Simulation summary

[HISS] La4AlGa3O12 [P-1]: volume = 11 Å³/atom
[r2SCAN+D3(BJ)] SbAsO3 [P2_1/c], isolated sheet, 3L: ionization energy = 6.0 eV
[HSE06] AlBiO4 [Cmmm], (1 0 0)-oriented surface, 9.7 Å thick film: calculated band gap = 0.0 eV
[r2SCAN] UAs [Pm-3m]: net magnetic moment = 1.5 μB/atom
[PBEsol] ordered CdS0.75Te0.25 [Cm]: transverse speed of sound in a polycrystal = 1.733 km/s, elastic Debye temperature = 194.2 K
[BLYP] ZrVS4 [Pc], (0 1 0)-oriented surface, 12.0 Å thick film: calculated band gap = 0.0 eV
[LDA] SrNiSi3 [I4mm]: density of states within about 0.2 eV of the Fermi level = 0.317 states/eV per atom
[PBEsol] MnCuZn6 [P4/mmm], neutral Cu vacancy, 32-atom cell: density of states within about 0.4 eV of the Fermi level = 0.385 states/eV per atom, spin polarisation near the Fermi level = -25.51 %, net spin moment of the cell = 11.96 μB, largest spin moment on one atom = 3.031 μB
[r2SCAN+D3(BJ)] NbBr2I2 [Immm], sulfur dopant on a bromine site (SBr), 1-in-12 replacement: lattice constant a = 7.687 Å, lattice constant b = 8.573 Å, lattice constant c = 9.938 Å, mean distance from the doped site to its nearest neighbour = 2.159 Å, change in volume per atom = -0.344 %
[r2SCAN] Pd6Cu5Ge [Cmmm], (0 1 0)-oriented surface, 12.6 Å thick film: mean distance to the nearest neighbour = 2.545 Å, distance between the film's outermost nuclei = 10.84 Å, shortest distance between two atoms = 2.497 Å
[AM05] Au2Cu [I4/mmm], (0 0 1)-oriented surface, 5.5 Å thick film: work function = 4.9 eV
[HSE06] YPd4Zn8 [C2/m], neutral vacancy on the zinc sublattice (VZn) (site 2 of 4), 26-atom supercell, elemental reference states (remark: doubtful: it includes the strain energy of another functional's geometry): formation energy = 0.9 eV
[PBEsol] TaIrNiZn [I-4m2], (1 0 0)-oriented surface, 3.9 Å thick film: calculated band gap = 0.0 eV
[rVV10] ZrPt2Se4Te2 [P3m1], neutral Zr vacancy, 36-atom cell: density of states within about 0.4 eV of the Fermi level = 0.315 states/eV per atom
[AM05] Mg4RhGa [I4/mcm], cadmium dopant on a gallium site (CdGa), 1-in-4 replacement: density of states within about 0.4 eV of the Fermi level = 0.393 states/eV per atom
[r2SCAN] Y5Pd2Ag [Fmmm], neutral Pd vacancy, 32-atom cell, from the pure elements: formation energy = 2.6 eV